Simulation summary

According to PBEsol+DMFT at 600 K with a fixed double counting, paramagnetic, Ta3AlC2 MAX phase has a DMFT bandgap E_g in the PM phase of 0.0 eV, a DMFT mass enhancement of 1.06, a γ per formula unit (DMFT) of 1.1 mJ/(mol K²), a largest instantaneous local magnetic moment along one axis from DMFT of 1.67 μB and a largest long-time local moment (z component, paramagnetic DMFT) of 0.07 μB.

According to r2SCAN+DMFT at 600 K, paramagnetic, MnPdGe (P-62m) (double counting: following, bands: r2scan, kelvin: 600) has a DMFT bandgap E_g in the PM phase of 0.0 eV, a largest long-time local moment (z component, paramagnetic DMFT) of 3.96 μB and a largest instantaneous local magnetic moment along one axis from DMFT of 4.09 μB.

At the PBEsol+DMFT at 600 K with a fixed double counting, paramagnetic level, ZrTi5N6 (C2/m) shows a DMFT bandgap E_g in the PM phase of 0.0 eV, a DMFT mass enhancement of 1.20, a γ per formula unit (DMFT) of 13.4 mJ/(mol K²), a largest instantaneous local magnetic moment along one axis from DMFT of 1.46 μB and a largest long-time local moment (z component, paramagnetic DMFT) of 0.10 μB.

At the PBEsol+DMFT at 600 K with a fixed double counting, paramagnetic level, intermetallic Fe7Ni5 (Cmmm, orthorhombic) shows a DMFT bandgap E_g in the PM phase of 0.0 eV, a largest instantaneous local magnetic moment along one axis from DMFT of 2.58 μB and a largest long-time local moment (z component, paramagnetic DMFT) of 2.22 μB.

According to r2SCAN+DMFT at 600 K with a fixed double counting, paramagnetic, FeSiB (C2/m) (double counting: fixed, kelvin: 600) has a DMFT bandgap E_g in the PM phase of 0.0 eV.

At the r2SCAN+DMFT at 600 K with a fixed double counting, paramagnetic level, the manganese iron silicide MnFe3Si4 (R3, rhombohedral) shows a DMFT bandgap E_g in the PM phase of 0.0 eV, a DMFT mass enhancement of 1.47, a largest instantaneous local magnetic moment along one axis from DMFT of 1.83 μB and a largest long-time local moment (z component, paramagnetic DMFT) of 0.46 μB.

According to PBEsol+DMFT at 600 K with a fixed double counting, paramagnetic, Hf6Co16Si7 (Fm-3m) has a DMFT bandgap E_g in the PM phase of 0.0 eV, a DMFT mass enhancement of 1.41, a γ per formula unit (DMFT) of 106.1 mJ/(mol K²), a largest instantaneous local magnetic moment along one axis from DMFT of 1.41 μB and a largest long-time local moment (z component, paramagnetic DMFT) of 0.25 μB.

At the r2SCAN+DMFT at 600 K with U = 3 eV and a fixed double counting, paramagnetic level, the calcium platinum silicide Ca2PtSi2 (C2/m, monoclinic) (u: 3.0, double counting: fixed, bands: r2scan, kelvin: 600) shows a DMFT bandgap E_g in the PM phase of 0.0 eV, a DMFT mass enhancement of 1.00, a γ per formula unit (DMFT) of 3.9 mJ/(mol K²), a largest long-time local moment (z component, paramagnetic DMFT) of 0.00 μB and a largest instantaneous local magnetic moment along one axis from DMFT of 0.82 μB.

At the PBEsol+DMFT at 600 K with a fixed double counting, paramagnetic level, intermetallic Fe8Co2Cu (C2/m, monoclinic) (double counting: fixed, bands: pbesol, kelvin: 600) shows a DMFT bandgap E_g in the PM phase of 0.0 eV, a largest long-time local moment (z component, paramagnetic DMFT) of 2.10 μB and a largest instantaneous local magnetic moment along one axis from DMFT of 2.49 μB.

According to PBEsol+DMFT at 600 K with a fixed double counting, paramagnetic, the nickel antimonide NiSb3 (Im-3, cubic) has a DMFT bandgap E_g in the PM phase of 0.0 eV, a DMFT mass enhancement of 1.12, a γ per formula unit (DMFT) of 6.7 mJ/(mol K²), a largest instantaneous local magnetic moment along one axis from DMFT of 0.98 μB and a largest long-time local moment (z component, paramagnetic DMFT) of 0.08 μB.

According to r2SCAN+DMFT at 600 K with a fixed double counting, paramagnetic, V6Mo5Al (Immm) has a DMFT bandgap E_g in the PM phase of 0.0 eV, a DMFT mass enhancement of 1.20, a γ per formula unit (DMFT) of 22.8 mJ/(mol K²), a largest instantaneous local magnetic moment along one axis from DMFT of 1.81 μB and a largest long-time local moment (z component, paramagnetic DMFT) of 0.10 μB.

According to r2SCAN+DMFT at 600 K with a fixed double counting, paramagnetic, intermetallic HfZr2Ni (Cmcm, orthorhombic) (double counting: fixed, bands: r2scan, kelvin: 600) has a DMFT bandgap E_g in the PM phase of 0.0 eV and a DMFT mass enhancement of 1.02.

According to PBEsol+DMFT at 600 K with a fixed double counting, paramagnetic, Mn3Si (Fm-3m) has a DMFT bandgap E_g in the PM phase of 0.0 eV, a largest instantaneous local magnetic moment along one axis from DMFT of 2.83 μB and a largest long-time local moment (z component, paramagnetic DMFT) of 2.41 μB. As measured, it has a band gap of 0 eV (metallic, no gap).

At the r2SCAN+DMFT at 600 K with a fixed double counting, paramagnetic level, NdNi4Al6 (P-6m2) (remark: 4f levels left out; 4f moments left out) shows a DMFT bandgap E_g in the PM phase of 0.0 eV, a DMFT mass enhancement of 1.10, a γ per formula unit (DMFT) of 13.1 mJ/(mol K²), a largest instantaneous local magnetic moment along one axis from DMFT of 0.94 μB and a largest long-time local moment (z component, paramagnetic DMFT) of 0.04 μB.

At the PBEsol+DMFT at 600 K with no U on the anions, paramagnetic level, the strontium hafnium ruthenium oxide Sr2HfRuO6 (I4/m, tetragonal) (double counting: following, bands: pbesol, kelvin: 600) shows a DMFT bandgap E_g in the PM phase of 0.0 eV, a DMFT mass enhancement of 2.20, a γ per formula unit (DMFT) of 39.8 mJ/(mol K²), a largest long-time local moment (z component, paramagnetic DMFT) of 1.08 μB and a largest instantaneous local magnetic moment along one axis from DMFT of 1.745 μB.

According to r2SCAN+DMFT at 600 K with a fixed double counting, paramagnetic, intermetallic Fe8Ga (I4/mmm, tetragonal) has a DMFT bandgap E_g in the PM phase of 0.0 eV, a largest instantaneous local magnetic moment along one axis from DMFT of 2.44 μB and a DMFT persistent local moment of 1.97 μB.